DFT results

LiPd7 in Fm-3m, no. 225 | r2SCAN meta-GGA | electric field gradient V_zz at Li: 0.00 ×10²¹ V/m²
Y2TaMnSi2 in P-4m2, no. 115 | r2SCAN meta-GGA | V/N: 19.9 Å^3/atom
RbPuO3 in Pm-3m | r²SCAN+U | magnetic moment: 0.00 μB per atom
MgRhSi3 in Imm2, no. 44 | r2SCAN meta-GGA | occupation n_4d per Rh atom: 8.6 | normalized first moment of the occupied Rh 4d projected density of states about E_F: -3.69 eV | occupation n_3p per Si atom: 2.9 | normalized first moment of the occupied Si 3p projected density of states about E_F: -4.70 eV